{"compound": "Fe₂PtPdNi₄", "space_group": "P4/mmm, #123", "method": "DFT (r2SCAN)", "lowest zone-center optical phonon frequency (negative if imaginary) [cm⁻¹]": 111.8}
{"compound": "AuZn₅Ga₄", "space_group": "R3̄m, #166", "method": "DFT (PBEsol)", "lowest zone-center optical phonon frequency (negative if imaginary) [cm⁻¹]": 30.44}
{"compound": "CdAuF₅", "space_group": "P1̄, #2", "system": "using the CaAuF₅ cell parameters", "method": "DFT (PBEsol)", "hole effective mass m_h* harmonically averaged over directions [m_e]": 2.226, "polycrystalline shear modulus in the Voigt-Reuss-Hill approximation [GPa]": 11.40, "modulus of elasticity (Hill average) [GPa]": 28.13, "longitudinal sound velocity v_l (polycrystalline) [km s⁻¹]": 2.446, "polycrystalline transverse sound velocity [km s⁻¹]": 1.442}
{"compound": "Zr₂Ta₂Se₇Te", "space_group": "Pm, #6", "method": "rev-vdW-DF2", "mean atomic volume [A^3/atom]": 24.0}
{"compound": "AlSr₂NbO₆", "space_group": "P4/mmm, #123", "method": "HSE06@PBE", "calculated energy gap [eV]": 2.49}
{"compound": "Cd₂SO₄", "space_group": "P2/c, #13", "method": "LDA+U", "electron effective mass m* [m_e]": 0.36}
{"compound": "C₁₂H₁₀Se₂", "space_group": "P2₁/c, #14", "method": "HSE06+D3", "mean atomic volume [A^3/atom]": 12.0}
{"compound": "CMn₂", "space_group": "C2/m, #12", "system": "magnetic configuration: parallel", "method": "DFT (r2SCAN)", "electronic DOS in a window of about ±0.4 eV centered on the Fermi energy [states/eV per atom]": 0.558, "spin polarization near the Fermi level [%]": -21.17, "maximum spin magnetic moment on a single atom [Bohr magnetons]": 2.500}
{"compound": "Co₅Al", "space_group": "P4/mmm, #123", "method": "LDA (VWN)", "electronic DOS in a window of about ±0.2 eV centered on the Fermi energy [states/eV per atom]": 1.278, "spin polarization near the Fermi level [%]": -72.72, "maximum spin magnetic moment on a single atom [Bohr magnetons]": 1.742}
{"compound": "AgCu₂GaTe₄", "space_group": "I4̄2m, #121", "system": "+2% biaxial strain parallel to (001), zero out-of-plane strain", "method": "MACE-MPA-0 (machine-learned potential)", "strain energy per atom [meV atom⁻¹]": 6.408, "average in-plane normal stress (+ tensile, − compressive) [GPa]": 1.711}
{"compound": "TaPd", "space_group": "P4/nmm, #129", "system": "(001) plane strained biaxially by +1.5%", "method": "EAM (force field)", "strain energy per atom [meV atom⁻¹]": 2.266, "average in-plane normal stress (+ tensile, − compressive) [GPa]": 1.450}
{"compound": "ordered Ge₀.₂₅Si₀.₇₅", "space_group": "P4̄m2, #115", "method": "DFT (LDA)", "remark": "doubtful: it includes the strain energy of another functional's geometry", "formation energy per atom [eV per atom]": 0.01}